DFT results

According to rev-vdW-DF2//r2SCAN+rVV10, SO2 adsorbed on amorphous SiO2 with 4.1 OH per nm² (coverage 0.69 per nm², intact) (remark: the same calculation in r2SCAN+rVV10 missed its lab check; one small patch, and a learned potential made the glass; the surface is metastable, as it has a lower form; at best metastable, as a reacted form is lower in r2SCAN+rVV10) has an adsorbate binding energy Eb (more negative = stronger binding) of -0.56 eV. According to r2SCAN+rVV10, Cl2 adsorbed on fluorinated α-Al2O3(0001), with 15.3 bridging F per nm² (coverage 0.73 per nm², intact) (remark: not checked against measurements) has an adsorbate binding energy Eb (more negative = stronger binding) of -0.18 eV. According to HSE06-D3//r2SCAN+rVV10, hexafluoroacetylacetone (enol) adsorbed on fluorinated monoclinic HfO2(001), with 7.6 bridging F per nm² (0.95 intact molecules per nm²) (remark: not checked against measurements; one of several forms of this termination; the surface is metastable, as it has a lower form; at best metastable, as a reacted form is lower in r2SCAN+rVV10) has an adsorbate binding energy Eb (more negative = stronger binding) of -1.14 eV. According to ωB97M-V//r2SCAN+rVV10, ZnMe2 adsorbed on Si(100)-(2×1), with one Cl on each dimer atom (0.85 intact molecules per nm²) (remark: not checked against measurements; at best metastable, as a reacted form is lower in r2SCAN+rVV10) has an adsorbate binding energy Eb (more negative = stronger binding) of -0.30 eV.